monoclinic Pb2SSe in C2/m, No. 12, +3% equibiaxial strain in (001); PET-MAD-S 1.6 (machine-learned potential); V/N: 29 A^3/atom
W4Te3S5, nanosheet, -1.5% equibiaxial in-plane strain; SCAN (remark: doubtful); WF: 5.1 eV